[SevenNet-0 (machine-learned potential)] CoIr2Mo (space group No. 139): K_0 = 249 GPa
[r2SCAN meta-GGA] LaPd2Sb2 (100) surface (space group No. 129), 4.6 Å film: DOS within ~0.2 eV of E_F = 0.515 states/eV per atom
[HSE06 hybrid DFT] CoGa2Ti6 (space group No. 189): Hill-averaged shear modulus G_H = 72.55 GPa, E_Hill = 185.1 GPa, C11 = 221.5 GPa, C12 = 108.0 GPa, C13 = 90.98 GPa, C33 = 216.5 GPa
[r2SCAN meta-GGA] Co3Ga2 (space group No. 123) (remark: doubtful): enthalpy of formation = -0.1 eV per atom
[r2SCAN meta-GGA] Ni2CuAg5Al2 (space group Pm): enthalpy of formation = 0.1 eV per atom
[DFT (PBEsol)] FeMnS3 (100) surface (space group No. 11), 11.1 Å film: surface energy γ = 0.6 J/m2
[HSE06 hybrid DFT] Pb3S3SeSn (11-20) surface (space group No. 160), 4.2 Å film: calculated smallest direct gap = 2.154 eV
[HSE06 hybrid DFT] Na3P2SbSr3 (space group No. 189): conduction-band effective mass = 0.20 m0
[optB88-vdW] ordered In0.5Ga0.5Te (space group No. 164), nanosheet, 3 layers (remark: doubtful): EA = 4.4 eV
[DFT-LDA] AlZn (100) surface (space group No. 129), 12.7 Å film (remark: doubtful: it includes the strain energy of another functional's geometry): surface energy γ = 1.1 J/m2
[HSE06 hybrid DFT] ordered CaAl0.25Ga0.75AsO (space group No. 8): calculated VBM–CBM gap = 2.4 eV
[SOGGA] BaSnSrTe3 (space group No. 5) (remark: doubtful: it includes the strain energy of another functional's geometry): enthalpy of formation = -1.2 eV per atom
[DFT (PBEsol)] eta2-AlCu: DOS within ~0.4 eV of E_F = 0.209 states/eV per atom
[rVV10] IrB2 (iridium diboride) (space group No. 59): DOS within ~0.2 eV of E_F = 0.270 states/eV per atom
[rev-vdW-DF2] AgBSe2 (110) surface (space group No. 122), 10.0 Å film: calculated smallest direct gap = 1.671 eV
[r2SCAN meta-GGA] CHf2Sb (space group No. 166): DOS within ~0.4 eV of E_F = 0.491 states/eV per atom